Simulation summary

r2SCAN with HSE06 band edges run on cubic Sc2O3, W substitutional on Sc, Wyckoff 8a site with 6 O neighbours, mean distance 2.12 Å, under the most favourable growth conditions, Δμ_W = 0 eV and Δμ_Sc = -4.76 eV relative to the elemental phases (remark: the defect may not keep this charge in a larger cell; not checked against measurements) finished: defect formation energy of the -3 charge state for EF at the valence band edge = 18.30 eV
r2SCAN molecular dynamics run on copper (110) (clean starting surface, added chlorine coverage 16.7 nm⁻²), recoil ejection of Cl from the surface, Cl atom 2.61 Å below the topmost atom, with 2 Cl-Cu bonds to the surface, 5.866 eV recoil along the outward surface normal, 0.72 nm² cell, 0 K, single trajectory finished: atomic-sphere-projected spin magnetic moment of the chlorine at 9.37 fs into the trajectory = 0.00 μB, atomic-sphere-projected spin magnetic moment of the chlorine at 19.5 fs into the trajectory = 0.00 μB, atomic-sphere-projected spin magnetic moment of the chlorine at 29.69 fs into the trajectory = 0.00 μB, atomic-sphere-projected spin magnetic moment of the chlorine at 40.27 fs into the trajectory = 0.00 μB, atomic-sphere-projected spin magnetic moment of the chlorine at 49.9 fs into the trajectory = 0.00 μB, atomic-sphere-projected spin magnetic moment of the chlorine at 62.9 fs into the trajectory = 0.00 μB
r²SCAN run on amorphous 2:1:3 indium-gallium-zinc oxide, In atom (bonded to 5 O; 3.66 Å from the defect) at interstitial H (charge -1; as H on metal; nearest metals Zn at 1.6 Å, Zn at 1.7 Å, Ga at 2.5 Å, Zn at 2.5 Å and Ga at 3.0 Å) (remark: not checked against measurements; a learned potential made the glass; usually not the lowest form at this charge; without the cell's charged background, about 0.2 eV higher per unit of positive charge; with the core hole its sign may differ) finished: In 1s binding energy shift in the initial-state approximation, relative to the In mean in the pristine film = 0.34 eV, initial-state In 1s core-level binding energy shift relative to the same atom in the defect-free structure = 0.14 eV
rev-vdW-DF2 run on Ir(CH2CHCH) adsorbed on Si-terminated IrSi(011) (axes b < a < c) precovered with 15.3 Si per nm², 1.57 nm² cell (remark: this method missed its lab check on clean surfaces; the surface itself rearranges; the layer is metastable) finished: formation energy referenced to solid Ir and gas-phase CH4 and H2 = 1.49 eV
HSE06-D3(BJ)//r2SCAN+rVV10 run on H-covered Si(110), reaction Si(SiH3)4(g) + H* → Si(SiH3)3* + SiH4(g) (exchange with a surface group; the two bonds swap partners) at a surface Si atom, 1.25 nm² cell (remark: its k-points omit Γ, so the gap may be too wide) finished: calculated E_LUMO − E_HOMO of the thin slab before the step (surface states counted) = 2.51 eV, E_HOMO (slab, vs. vacuum, before reaction) = -5.54 eV, vacuum-aligned lowest empty level of the slab before the surface reaction = -3.03 eV, calculated energy gap of the reacted thin slab including surface states once any gaseous product has left = 2.49 eV, position of the slab's highest filled level on the vacuum scale following the reaction and release of any volatile product = -5.73 eV, E_LUMO − E_vac of the slab after reaction, with any gaseous byproduct removed = -3.23 eV
TASK on r2SCAN geometries run on 4H-SiC (P63mc) with V on 2.78% of the Si sites (1.3×10²¹ cm⁻³), periodic array of neutral dopants, site beside 4 C (quasi-cubic), at the undoped r2SCAN lattice, site symmetry m, no spin-orbit coupling (remark: not checked against measurements; another form is close in energy, and other methods may prefer it) finished: calculated E − E_VBM of the second-lowest majority-spin impurity band in the gap, band average = 1.98 eV, calculated second-lowest majority-spin gap impurity band minimum relative to the VBM = 1.89 eV, calculated top of the second-lowest in-gap impurity band (majority spin) vs. VBM = 2.05 eV, filling of the second-lowest majority-spin dopant-induced band in the gap = 0.0 %, on-site V contribution to the second-lowest majority-channel impurity band in the forbidden gap = 85 %, 2nd-lowest majority-spin in-gap IB weight on V's neighbors = 3 %
r2SCAN+rVV10 run on wurtzite-structure GaN containing 8.33 at.% beryllium and 8.33 at.% hafnium relative to total cations, unstressed, one Ga40Be4Hf4N48 SQS, uniform polarity inversion across the flat-layer hexagonal state finished: cell volume per cation at the saddle point = 22.33 Å^3, c/a (TS) = 1.440, calculated electronic band gap (at the transition state) = 1.87 eV
r2SCAN on r2SCAN+rVV10 geometries run on hydroxylated monoclinic ZrO2(-111), with 4.5 bridging OH per nm², surface Zr atom (bonded to 8 O; 1.9 Å below the adsorbate-free surface's top heavy atom) beside intact adsorbed CF3COOH, coverage 0.75 per nm² (remark: at best metastable, as a reacted form is lower; a bond of the surface opens) finished: ground-state Bader charge of Zr = 2.67 e, Bader charge on Zr in the core-hole state, including the charge of the hole = 2.71 e
HSE06 ΔSCF on r2SCAN+rVV10 geometries run on hydroxylated anatase TiO2(001) surface (4.7 terminal OH/nm²), C atom (in C6H19N2Si, which has no bond to the surface; bonded to 3 H and N; C-N 1.46 Å) of reacted SiMe2(NMe2)2 (turned into C6H19N2Si (with H from the slab, with no bond to the surface)), surface coverage 0.78 nm⁻² (remark: not checked against measurements; the real surface's full reconstruction is left out; other products may be lower) finished: change in C 1s binding energy from that of C bonded to one N and 3 H in bis(dimethylamino)dimethylsilane vapour = 0.13 eV
HSE run on wurtzite AlN, Zn substitutional on Al, charge +1, spin 1, about Cs symmetry, nucleus: Al with 4 N at 1.87 to 1.90 Å, 1.9 Å from the atom with the most spin, mean of 2 alike (remark: the isotropic part lacks core polarization) finished: smallest-magnitude principal component of A(²⁷Al) = -11.4 MHz, intermediate-magnitude principal component of A(²⁷Al) = -13.1 MHz, principal ²⁷Al hyperfine coupling of largest magnitude = -13.4 MHz
r2SCAN+rVV10 on rescaled PBEsol geometries run on Pt (space group #225), B-steps, running along a close-packed direction with triangular microfacets, on the (111) surface, no reconstruction, monolayer-high (remark: not checked against measurements; run without spin, though a magnetic state lies lower; fitted to a few narrow terraces) finished: step-step interaction coefficient A (energy per unit length A/w², terrace width w) = 1944 meV Å
ωB97M-V//r2SCAN+rVV10 run on fluorinated monoclinic ZrO2(-111), with 18.0 F per nm², reaction Zr* + 4 F* + CH3COOH(g) → Zr vacancy + ZrF3(CH3COO)(g) + HF(g) at a top Zr atom (originally bonded to 6 F; already out on the surface, 6.4 Å from its lattice site), in a rebuilt form of the surface, 1.33 nm² cell (remark: r2SCAN+rVV10 missed its lab check on which materials etch; the surface has many rebuilt forms, and lower ones may exist; the surface is metastable, as it has a lower form) finished: ΔE_rxn per atom removed (overall reaction) = 2.63 eV
G0W0@ωB97X-D3(BJ)//ωB97X-D3(BJ) run on gaseous HNsBu2, name: di-sec-butylamine finished: EB of occupied level 13 (numbered from the HOMO, degenerate levels grouped) = 15.2 eV, EB of occupied level 14 (numbered from the HOMO, degenerate levels grouped) = 15.8 eV, EB of occupied level 15 (numbered from the HOMO, degenerate levels grouped) = 16.6 eV, EB of occupied level 16 (numbered from the HOMO, degenerate levels grouped) = 19.0 eV
GGA-PBEsol run on diffusion of the interstitial C along the coincidence interface of Si-terminated CoSi2(111) with β-Si3N4(0001), 4:1 lattice match, 0° rotation, strains of -1.2% and -1.2% in Si3N4 (remark: the same calculation in r2SCAN missed its lab check; an idealized interface; the defect's lowest form includes an antisite, and might come apart; some host atoms leave their sites in the lowest form; depends on the coverage, as the cell is narrow) finished: minimum migration barrier over directions, relative to the bulk value = -0.08 eV, migration barrier in the easiest direction minus the bulk's, plus the segregation energy = -0.72 eV
rev-vdW-DF2 run on the reaction MoO2Br2* + Si* → MoO2Br* + SiBr* on Si-terminated Mo3Si(110) precovered with 17.7 Si per nm², 1.35 nm² cell (remark: the surface itself rearranges; the layer rearranges into a higher form than its reference, and a lower one may exist; the search may have missed a lower arrangement of the layer; a lower path, on which other bonds change too, may exist) finished: transition-state Mo–Br bond length for the bond being broken = 3.34 Å, length of the forming Br-Si bond in the transition state = 2.47 Å, ν_imag of the transition state (magnitude, slab frozen) = 33 cm^-1, transition-state net Bader charge of the adsorbate = -2.78 e, zero-point energy contribution to the forward activation barrier = -0.01 eV
r2SCAN+rVV10 run on clean (110) surface of tantalum, surface Ta atom (bonded to H and 10 Ta; level with the adsorbate-free surface's top heavy atom; one of 2 alike) beside reacted SiHMe3 (split into C3H9Si (on Ta) and H (on Ta)), surface coverage 0.81 nm⁻² (remark: other products may be lower) finished: bonded Ta–H distance = 1.98 Å, lower end of the Ta–Ta bond-length range = 2.77 Å, d_max(Ta–Ta) = 3.29 Å
r2SCAN ΔSCF on r2SCAN+rVV10 geometries run on (111) facet of Y2O3 in the bixbyite structure, hydroxylated to 3.1 bridging OH per nm², C atom (in C2H6In; bonded to 3 H and In; C-In 2.18 Å) of the adsorbed product of the step O-H* + InMe3 → O-InMe2* + CH4, surface coverage 0.52 nm⁻² (remark: not checked against measurements; the product may have lower forms) finished: EB(C 1s) − EB(C 1s, C bonded to 3 H and In in gas-phase InMe3) = -1.16 eV, initial state contribution to the C 1s XPS shift relative to C bonded to 3 H and In in InMe3 vapour = -0.14 eV, final-state (screening) part of the C 1s shift relative to C bonded to 3 H and In in gaseous InMe3 = -1.02 eV
PBEsol ΔSCF on r2SCAN+rVV10 geometries run on clean wz-ZnO(10-10) surface, O atom (in C3H7O; bonded to C, and to 2 Zn of the surface) of the adsorbed product of the step Ti(OiPr)4 → Ti(OiPr)3* + OiPr*, surface coverage 0.75 nm⁻² (remark: not checked against measurements; the product may have lower forms) finished: O 1s XPS chemical shift vs. O bonded to C and Ti in gaseous Ti(O-i-Pr)4 = -0.57 eV
r2SCAN+rVV10 run on O-covered InP(110) at a coverage of 4.1 O atoms/nm², starting from the clean surface, removal of one surface atom as In(g), A = 1.47 nm² per surface cell (remark: not checked against measurements; a rebuilt layer, which a real surface needn't reach; an upper bound) finished: removal energy at the easiest site found, with any ligands taken from the surface = 3.35 eV
HSE run on GaAl7N8 (space group Cm), Sc on Ga's site, an ordered alloy, with the pure elements as reservoirs (remark: a hybrid suits this metal reservoir poorly; not checked against measurements) finished: defect formation energy with EF halfway between the VBM and CBM = -1.82 eV, q minimizing the formation energy E_f(q) at EF = Eg/2 above the VBM = 0.00 e, defect formation energy of the 0 charge state for EF at the valence band edge = -1.82 eV
r²SCAN run on hafnon (HfSiO4), B substitutional on Si complexed with a La substitutional on Hf, charge 0, Cs symmetry, local vibrational mode: the highest of 3 (remark: its lab check passed, but had no case like this) finished: harmonic wavenumber ν̃ = 1232 cm^-1, harmonic wavenumber ν̃ after ¹¹B → ¹⁰B isotope substitution of the defect boron atom = 1271 cm^-1
r²SCAN run on amorphous 2:1:2 indium-gallium-zinc oxide, O atom (bonded to 2 In and 1 Ga; to 3 In and 1 Ga without the defect; 2.69 Å from the defect) at an O vacancy holding one H (charge -1; as H on metal; the missing O was bonded to 2 In and 1 Ga; nearest metals Ga at 1.6 Å, In at 1.6 Å, In at 2.8 Å, Ga at 3.2 Å and Zn at 3.5 Å) (remark: such values missed their lab check; a learned potential made the glass; it may ionize in a larger cell; metals trap two of the electrons, and in HSE06 such forms are almost never as stable as charge +1) finished: ¹⁷O quadrupole coupling C_Q (eQV_zz/h) = 4.15 MHz, EFG asymmetry parameter η = 0.44
r2SCAN+rVV10 run on amorphous Hf2Si2O5N2, reaction Hf-O + H2 → Hf-H + H-O of one molecule with one Hf-O bond, at one 2.17 Å bond picked as typical, with the attacked Hf bonded to 6 O and 1 N, and the leaving O to 1 Si and 2 Hf at angles of 98° and 121° to the bond, with the molecule beside it, before it reacts (remark: a learned potential made the glass) finished: QTAIM charge of the attacked Hf center = 2.57 e, net atomic charge of the leaving O from Bader analysis = -1.52 e, AIM charge on the attacking hydrogen atom from the reactant molecule = 0.12 e, partial charge (Bader) on the transferred H = -0.13 e
optB88-vdW//rev-vdW-DF2 run on the reaction (EtCp)* → CH3CH2CCHCHCHCH* on Co/Si-terminated CoSi2(110) (remark: the same calculation in rev-vdW-DF2 missed its lab check) finished: Ea from the adsorbed reactant = 0.91 eV
rev-vdW-DF2 run on CH4 adsorbed on Al-terminated γ-TiAl(110) precovered with 10.2 CH3 per nm², lateral cell area: 1.37 nm² (remark: the surface itself rearranges; the layer rearranges into a lower form than its reference; may include a further rebuilding of the surface) finished: Bader charge on the adsorbate (net) = -0.01 e, adsorbate-induced work function change = -0.01 eV, ω_max of the adsorbate (harmonic) = 3058 cm^-1
B3LYP-D4/C-PCM with no outer waters run on [Ta(C6H12NO3)(OH)2] in aqueous solution, distorted octahedral, singlet, ligand bound by 3 alcohol O and 1 amine N; ligand, in any protonation state: triethanolamine finished: highest harmonic vibrational frequency = 3817 cm^-1
r2SCAN+rVV10 run on monoclinic HfO2(001) hydroxylated to 7.6 bridged OH groups/nm², F atom (bonded to Mo; F-Mo 1.84 Å; one of 2 alike) of intact adsorbed MoF6, surface coverage 0.95 nm⁻² (remark: at best metastable, as a reacted form is lower) finished: perpendicular height above the outermost heavy atom of the adsorbate-free substrate = 2.6 Å
DD-PBE0 on HSE06 geometries run on 4H-SiC (space group P63mc), Cl on C's site next to interstitial F, 4H polytype, charge +1, spin 1/2, on the hexagonal site of C, about C1 symmetry, nucleus: Si with 3 C at 1.83 to 1.84 Å, 1 Cl at 2.55 Å and 1 Si at 2.63 Å, with the most spin finished: site spin magnetisation (Voronoi-cell integration) = 0.290 electrons
r²SCAN run on nickel silicide NiSi2 (space group #225), Co diffusion by exchange with a vacancy, substitutional on the Ni site, paired with V_Ni (remark: not checked against measurements; an upper bound; activation energies built on it missed their lab check) finished: 3D migration barrier = 4.05 eV, energy of the highest solute–vacancy exchange transition state above the lowest-energy solute–vacancy pair = 3.97 eV
CCSD(T)//ωB97X-D3(BJ) run on gaseous Htriaz, name: 1,3-diisopropyltriazene (remark: not checked against measurements; the ion is at best metastable) finished: adiabatic ionisation potential (AIP) for forming the rearranged cation = 7.57 eV
transition-state theory on HSE06-D3(BJ)//r2SCAN+rVV10 with a ωB97M-V cluster correction run on Ge(110) surface with all other surface sites capped by H, reaction Ga(C2H5)3(g) → Ga(C2H5)2* + C2H5* (dissociative adsorption) at two bonded surface atoms (bare Ge and bare Ge), lateral cell area of 1.36 nm² (remark: r2SCAN+rVV10 missed its lab check on barriers; a lower path may exist) finished: log10 of the surface reaction rate constant in s⁻¹, starting from the adsorbed state, at 300 °C = 10.4, log10 of the surface reaction rate constant in s⁻¹, starting from the adsorbed state, at 400 °C = 10.7, log10 of the surface reaction rate constant in s⁻¹, starting from the adsorbed state, at 500 °C = 11.0
r²SCAN run on amorphous In-Ga-Zn oxide (In:Ga:Zn = 2:3:1), O atom (bonded to 1 In and 2 Ga; 2.71 Å from the defect) at an O vacancy holding one H (charge -1; as H on metal; the missing O was bonded to 1 In, 2 Ga and 1 Zn; nearest metals In at 1.6 Å, Ga at 2.0 Å, Ga at 2.1 Å, Zn at 2.7 Å and Ga at 3.5 Å) (remark: such values missed their lab check; a learned potential made the glass; it may ionize in a larger cell; metals trap two of the electrons, and in HSE06 such forms are almost never as stable as charge +1) finished: ¹⁷O quadrupole coupling C_Q (eQV_zz/h) = 6.06 MHz, EFG asymmetry parameter η = 0.32